Calculated properties

Compound	Symmetry	Case	Method	Remark	Result	experiment
ordered Ni2Ge0.5Si0.5	P-6m2	-	RPBE	-	electronic density of states near the Fermi level (within about 0.2 eV) 0.602 states/eV per atom	-
ordered W0.5Mo0.5O3	P21	-	DFT-PBE	doubtful	harmonic average of the effective mass of holes over crystal directions 1.680 m₀	-
β-NaHSO4	-	-	SCAN	-	conduction-band effective mass 0.54 m₀	-
InGaAs2	P1	-	PET-OMAD-S (machine-learned potential)	-	ΔEf -0.24 eV/atom	-
TaNiSi	F-43m	same cell size and shape as VNiSi	SevenNet-0 (machine-learned potential)	without LO-TO splitting	highest optical phonon frequency at Γ 358 cm^-1	-
GeSi5N8	I-4	+3% biaxial strain in the (001) plane	HSE06@PBE	-	computed band gap Eg 4.81 eV	-
HfSe2	-	sheet	DFT-r2SCAN	-	ionisation energy 5.94 eV	-
Na2MgZnAs2	P-4m2	-	DFT (LDA)	-	volume 20.2 Å³ per atom	-
Ru	Fm-3m	-	AM05	-	C44 273.5 GPa; polycrystalline Poisson's ratio ν (Hill average) 0.254; vL (polycrystal) 7.013 km s⁻¹; vt (polycrystal) 4.026 km s⁻¹; Debye temperature ΘD from the average sound velocity 561.5 K	Ru (A3, P63/mmc): Debye temperature = 580 K; Ru (hcp, P63/mmc): Poisson's ratio = 0.25 (298 K, annealed), longitudinal speed of sound = 6530 m/s, or 6.53 km/s (293 K), transverse speed of sound = 3740 m/s
ordered Ti0.5Hf0.5O2	Cmmm	-0.8% (001) biaxial strain	DFT (LDA)	-	harmonic average of the effective mass of holes over crystal directions 1.835 m₀; E_strain 2.030 meV per atom; ⟨σ∥⟩ (tension positive) -3.327 GPa	-
ordered Sc0.5Al0.5N	P4/mmm	-	PET-OMat-S (machine-learned potential)	-	C44 186.2 GPa	-
GeBi2P2I2	R-3m	-	DFT (LDA)	-	computed band gap Eg 0.15 eV	-
Y2Al3N5	Immm	-	DFT-PBEsol	-	ΔEf -1.27 eV/atom	-
InGaSSe	-	sheet	SCAN	without LO-TO splitting	highest optical phonon frequency at Γ 320 cm^-1	-
IrCo3	Pmm2	-	DFT-PBEsol	-	mean magnitude of the group velocity on the Fermi surface 2.886 10⁵ m/s; max. atomic spin moment ms 1.830 Bohr magnetons	-
BaZrS3	P3m1	-	MACE-MPA-0 (machine-learned potential)	-	ΔEf -1.52 eV/atom	-